First-principles data

compound, space group, theory, G [GPa], Young's modulus [GPa]
AlCu2Sm, "P63/mmc, No. 194", r²SCAN, 29, 77
La5Te4I, "R-3m, No. 166", r²SCAN, 20, 53
RuZr2, "P4/mmm, No. 123", r²SCAN, 69, 177
Hg4CdTeSe4, I-4m2, GGA-PBEsol, 14, 38